Computed values

| Compound | Symmetry | System | Functional | Remark | Electron affinity [eV] |
|---|---|---|---|---|---|
| RbKS | No. 62 | (100) facet, 12.2 Å thick | MGGAC | - | 0.3 |
| SrMgSn | Pnma | (001) surface, 8.7 Å film | GGA-PBEsol | - | 2.4 |
| SiBiTe3 | - | Ge_Bi in a sheet, on 1 of 6 sublattice sites | HSE | - | 5.4 |
| Sb4STe5 | No. 12 | nanosheet, 1L | PBEsol+D3(BJ) | - | 4.2 |
| NaPrO2 | No. 141 | (001) facet, 5.4 Å thick | r²SCAN | - | 1.6 |
| BaMoF6 | No. 166 | (11-20) facet, 7.5 Å thick | r2SCAN+D3(BJ)-ATM | - | 4.9 |
| KN3 | R-3m | (10-10) surface, 10.7 Å film | PBEsol+D3(BJ) | - | 1.9 |
| LaHI2 | - | neutral H vacancy in a sheet, 64-atom cell | HSEsol | - | 3.4 |
| CoC4N2H4Cl2 | - | V_C (q = 0) in a sheet, 26-atom supercell | r2SCAN+rVV10 | doubtful | 4.5 |
| Ga3AlN4 | No. 8 | (010) facet, 7.9 Å thick | GGA-PBEsol | - | 3.9 |
| GaAlSe3 | No. 36 | nanosheet, number of layers: 2 | HISS+SOC | - | 3.8 |
| CsYbS2 | R-3m | (11-20) surface, 5.9 Å film | r²SCAN | 4f levels left out | 1.8 |
| silver astatide (AgAt) | No. 216 | (110) facet, 7.0 Å thick | HISS | - | 3.6 |
| zinc metavanadate (ZnV2O6) | No. 38 | (110) facet, 5.6 Å thick | r²SCAN | - | 5.6 |
| InSb2Se | P-1 | (010) surface, 7.0 Å film | MS-PBEl | - | 3.6 |
| InB2P2As | No. 156 | (11-20) facet, 3.5 Å thick | HISS | doubtful: this k-mesh is coarse for a metal | 4.0 |
| Cd3SnSe4 | No. 121 | (100) facet, 6.2 Å thick | r2SCAN+D3(BJ) | - | 4.8 |
| hafnium germanate (HfGeO4) | No. 113 | (100) facet, 6.9 Å thick | HSE | - | 3.7 |
| Na2PtS2 | Immm | (010) surface, 16.5 Å film | HISS+SOC | - | 4.3 |
| RbKBrI | No. 123 | (110) facet, 3.5 Å thick | r²SCAN | - | 1.1 |
| In3Al2P3Sb2 | No. 8 | (010) facet, 6.3 Å thick | GGA-PBEsol | - | 4.8 |
| Al5P2As3 | No. 5 | (100) facet, 13.3 Å thick | r²SCAN | - | 4.5 |
| Ga2BP3 | Cm | (010) surface, 16.3 Å film | GGA-PBEsol | - | 5.0 |
| KRhSe2 | No. 164 | (10-10) facet, 13.2 Å thick | HSE | - | 2.9 |